Computed values

## adsorbate-free Mo(110), surface Mo atom (bonded to 10 Mo, and to Cl of the adsorbate; level with the adsorbate-free surface's top heavy atom; one of 7 alike) beside the adsorbed product of the step WCl5 → WCl4* + Cl*, coverage = 0.89/nm2
r2SCAN+rVV10 results
remark: the product may have lower forms
minimum bond distance r_min(Mo–Mo): 2.64 Å
length of the longest molybdenum–molybdenum bond: 3.16 Å
r(Mo_surf–Cl_ads): 2.79 Å